First-principles data

CF₂ on the (101) face of low-cristobalite SiO₂ bearing 4.9 single silanol groups per nm², intact molecule, surface coverage 0.61 nm^-2 / ωB97M-V//r2SCAN+rVV10 (remark: the same calculation in r2SCAN+rVV10 missed its lab check; at best metastable, as a reacted form is lower in r2SCAN+rVV10) / adsorbate binding energy Eb (more negative = stronger binding) -0.35 eV